Computed values

When perovskite SrZrO3:Y,Nb (1 Y_Zr + 1 Nb_Zr per 8 f.u.) (minimum-energy configuration among those sampled, fully optimized, P-1 symmetry, a ≤ b ≤ c in pseudocubic notation) is calculated with DFT-PBEsol (remark: the same calculation in r2SCAN+rVV10 missed its lab check), the soft-mode wavenumber along a is 66 cm⁻¹, the wavenumber of the soft transverse optical phonon polarised along b is 78 cm⁻¹, the soft-mode frequency ωs in the c direction is 146 cm⁻¹, the soft-mode dielectric strength normalised to the sum over all polar phonons (E ∥ a) is 0.20, the soft-mode fraction of the ionic dielectric constant along b is 0.37 and the soft-mode dielectric strength normalised to the sum over all polar phonons (E ∥ c) is 0.16.
We ran PBEsol ΔSCF on HSE06 geometries on a C atom (bonded to 1 H at 1.08 Å and 3 C at 1.62 to 1.66 Å; 1.2 Å from the defect's centre; 0.9 Å into the 4H-SiC from the interface at the Si face (0001) of 4H-SiC) at a regular C-C bond with added 2 F (charge -2; 0.2 Å into the amorphous SiO2 from the interface at the Si face (0001) of 4H-SiC) in a stack of SiO2 on the {0001} faces of 4H-SiC (structural model 4) (remark: atoms' shifts narrowly missed their lab check; one small model of the interface; the passivant doesn't stay bonded at the defect) and found that its ΔEB(C 1s) relative to the mean EB inside the 4H-SiC without the defect is 1.31 eV, its ΔE_init(C 1s) relative to the mean binding energy inside defect-free 4H-SiC is 0.90 eV and its C 1s final-state shift with respect to the mean line in the interior of pristine 4H-SiC is 0.41 eV.
When P21/c HfO2 with 6.25% of the cations replaced by Ag, charge-balanced by O vacancies at 4.69% site concentration (zero external stress, random alloy modelled by one Hf30Ag2O61 SQS) is calculated with r2SCAN+rVV10 (remark: not checked against measurements), the polycrystalline bulk modulus in the Hill approximation is 192 GPa and the shear modulus (Voigt–Reuss–Hill average) is 91 GPa.
When gaseous MoCl5(SMe) (name: pentachloro(methanethiolato)molybdenum) is calculated with G0W0@ωB97X-D3(BJ)//ωB97X-D3(BJ) (remark: not checked against measurements; spin-contaminated), the electron binding energy of occupied level 7, numbered downward from the highest with degenerate levels taken together is 12.0 eV, the electron binding energy of occupied level 8, numbered downward from the highest with degenerate levels taken together is 12.3 eV, the electron binding energy of occupied level 9, numbered downward from the highest with degenerate levels taken together is 12.8 eV, the electron binding energy of occupied level 10, numbered downward from the highest with degenerate levels taken together is 13.1 eV, the electron binding energy of occupied level 11, numbered downward from the highest with degenerate levels taken together is 13.5 eV and the electron binding energy of occupied level 12, numbered downward from the highest with degenerate levels taken together is 13.6 eV.